We ran r²SCAN on the (100) facet of tetragonal titanium niobium nitride (Ti4NbN4) (space group I4/m) (6.7 Å thick film) and found that its ⟨dNN⟩ is 1.997 Å, its film thickness measured between the outermost atomic centers is 6.001 Å and its shortest interatomic distance is 1.932 Å. We ran HSE on the (100) surface of AgCd2GaS4 (space group I-42m) (8.6 Å film) and found that its ⟨dNN⟩ is 2.340 Å, its film thickness measured between the outermost atomic centers is 8.910 Å and its shortest interatomic distance is 2.214 Å. When the cubic intermetallic TiFeCuAl(110) surface (space group F-43m) (4.1 Å thick film) is calculated with GGA-PBEsol, the ⟨dNN⟩ is 2.310 Å, the film thickness measured between the outermost atomic centers is 2.123 Å and the shortest interatomic distance is 2.165 Å. When the (010) facet of orthorhombic cesium palladium telluride (Cs2PdTe2) (space group Immm) (8.2 Å thick film) is calculated with HSE, the ⟨dNN⟩ is 3.027 Å, the film thickness measured between the outermost atomic centers is 6.948 Å and the shortest interatomic distance is 2.664 Å. We ran r²SCAN on the (11-20) facet of rhombohedral zirconium indium carbide (Zr6InC) (space group R-3) (8.5 Å thick film) and found that its ⟨dNN⟩ is 2.331 Å, its film thickness measured between the outermost atomic centers is 7.484 Å and its shortest interatomic distance is 2.130 Å. When the (100) surface of BaInGa2Ge (space group C2) (4.8 Å film) is calculated with GGA-PBEsol, the ⟨dNN⟩ is 2.791 Å, the film thickness measured between the outermost atomic centers is 3.201 Å and the shortest interatomic distance is 2.552 Å. We ran GGA-PBEsol on the trigonal RbGeVCl6(11-20) surface (space group P312) (9.8 Å thick film) and found that its ⟨dNN⟩ is 2.407 Å, its film thickness measured between the outermost atomic centers is 9.699 Å and its shortest interatomic distance is 2.196 Å. When the (101) surface of U2N2Te (space group I4/mmm) (3.7 Å film) is calculated with GGA-PBEsol, the ⟨dNN⟩ is 2.306 Å, the film thickness measured between the outermost atomic centers is 1.939 Å and the shortest interatomic distance is 2.124 Å. We ran r²SCAN on the (10-10) surface of ScHf2N3 (space group P-3m1) (11.0 Å film) and found that its ⟨dNN⟩ is 2.129 Å, its film thickness measured between the outermost atomic centers is 9.857 Å and its shortest interatomic distance is 1.952 Å. We ran r²SCAN on the tetragonal intermetallic Sc3Zn2Ga(110) surface (space group P4/mmm) (9.3 Å thick film) and found that its ⟨dNN⟩ is 2.841 Å, its film thickness measured between the outermost atomic centers is 7.247 Å and its shortest interatomic distance is 2.824 Å. When the (11-20) facet of rhombohedral strontium platinum nickel oxide (Sr2PtNiO6) (space group R-3) (5.6 Å thick film) is calculated with r²SCAN, the ⟨dNN⟩ is 1.981 Å, the film thickness measured between the outermost atomic centers is 5.104 Å and the shortest interatomic distance is 1.738 Å. We ran r²SCAN on the orthorhombic intermetallic TiCoSn(100) surface (space group Pnma) (12.4 Å thick film) and found that its ⟨dNN⟩ is 2.445 Å, its film thickness measured between the outermost atomic centers is 10.79 Å and its shortest interatomic distance is 2.329 Å. We ran GGA-PBEsol on a (010)-oriented film of intermetallic NiCu2Al2 (~7 Å thick ({001} of the parent tetragonal lattice), outermost Al replaced by In) and found that its ⟨dNN⟩ is 2.487 Å, its vertical distance between the top and bottom atoms is 6.431 Å and its distance from a substituted site to the nearest host atom in the film is 2.623 Å. When a (010)-oriented film of intermetallic Y2PtGa2 (about 8 Å thick, orientation given in the ordered crystal's axes, with lead in place of the outermost gallium) is calculated with GGA-PBEsol, the ⟨dNN⟩ is 2.687 Å, the vertical distance between the top and bottom atoms is 7.922 Å and the distance from a substituted site to the nearest host atom in the film is 2.857 Å. We ran r²SCAN on the (001) surface of LaTiO3 (space group C2/m) (5.8 Å film) and found that its ⟨dNN⟩ is 1.939 Å, its film thickness measured between the outermost atomic centers is 4.031 Å and its shortest interatomic distance is 1.773 Å. When the (001) surface of Zr3Au2Zn4 (space group C2/m) (7.0 Å film) is calculated with r²SCAN, the ⟨dNN⟩ is 2.667 Å, the film thickness measured between the outermost atomic centers is 5.231 Å and the shortest interatomic distance is 2.559 Å. When the hexagonal Ti4SiC2As(11-20) surface (space group P-6m2) (6.2 Å thick film) is calculated with r²SCAN, the ⟨dNN⟩ is 2.142 Å, the film thickness measured between the outermost atomic centers is 5.490 Å and the shortest interatomic distance is 1.996 Å. We ran r²SCAN on the (100) surface of In5AsSb4 (space group Imm2) (9.1 Å film) and found that its ⟨dNN⟩ is 2.749 Å, its film thickness measured between the outermost atomic centers is 7.588 Å and its shortest interatomic distance is 2.622 Å. When the (11-20) surface of In2CuAu3Sn3 (space group P3m1) (6.9 Å film) is calculated with r²SCAN, the ⟨dNN⟩ is 2.734 Å, the film thickness measured between the outermost atomic centers is 5.158 Å and the shortest interatomic distance is 2.586 Å. We ran r²SCAN on the monoclinic intermetallic ZrAg5(110) surface (space group C2/m) (11.0 Å thick film) and found that its ⟨dNN⟩ is 2.827 Å, its film thickness measured between the outermost atomic centers is 9.992 Å and its shortest interatomic distance is 2.766 Å. When the tetragonal intermetallic WPt3Cu2(110) surface (space group P4/mmm) (7.8 Å thick film) is calculated with r²SCAN, the ⟨dNN⟩ is 2.621 Å, the film thickness measured between the outermost atomic centers is 5.904 Å and the shortest interatomic distance is 2.574 Å. We ran HSE on the (001) facet of orthorhombic lead oxide (Pb2O3) (space group Pnma) (5.9 Å thick film) and found that its ⟨dNN⟩ is 2.113 Å, its film thickness measured between the outermost atomic centers is 4.747 Å and its shortest interatomic distance is 2.027 Å. We ran HSE on the rhombohedral HgZn4STe4(11-20) surface (space group R3m) (8.5 Å thick film) and found that its ⟨dNN⟩ is 2.540 Å, its film thickness measured between the outermost atomic centers is 7.530 Å and its shortest interatomic distance is 2.277 Å. When the (110) facet of monoclinic potassium lithium zinc telluride (KLiZnTe2) (space group C2/m) (8.3 Å thick film) is calculated with GGA-PBEsol, the ⟨dNN⟩ is 2.729 Å, the film thickness measured between the outermost atomic centers is 8.310 Å and the shortest interatomic distance is 2.400 Å.